DFT results

Si: the Si(001) surface with 1 Al, 2 O and 1 H added, structure 831c7d by PBEsol -> energy referenced to the starting point 0.61 eV
HfO2: monoclinic HfO2 with 1 F and 2 H added, in charge state +1, structure bf7211 by PBEsol -> energy referenced to the starting point -0.25 eV
Cu(111) surface with 1 added F and 2 added S (configuration 507555) by DFT (r2SCAN) -> energy referenced to the starting point -0.90 eV
TiN: the TiN(001) surface with 1 Cl and 2 O added, and 1 N removed, structure d2a8b9 by DFT (r2SCAN) -> energy referenced to the starting point -6.57 eV
Al2O3: α-Al2O3 with 1 C, 1 Mg and 2 H added, and 2 Al removed, in charge state +2, structure 8ee894 by PBEsol -> energy referenced to the starting point -8.42 eV
BN: monolayer hexagonal BN with 2 N removed, structure 1198d6 by DFT (r2SCAN) -> energy referenced to the starting point -3.48 eV
SiC: 4H-SiC with 2 C, 1 F and 1 N added, in charge state +1, structure bc7b53 by PBEsol -> energy referenced to the starting point -5.47 eV
ZrO2: monoclinic ZrO2 with 1 C added and 3 O removed, in charge state −1, structure ee7a66 by PBEsol -> energy referenced to the starting point 0.64 eV
Ge: germanium with 1 B, 1 Sn and 2 H added, and 3 Ge removed, in charge state −1, structure 918fa0 by PBEsol -> energy referenced to the starting point -0.01 eV
GaN: GaN with 1 C and 1 Mg added, and 2 Ga and 1 N removed, in charge state −2, structure 6503fc by DFT (r2SCAN) -> energy referenced to the starting point -0.15 eV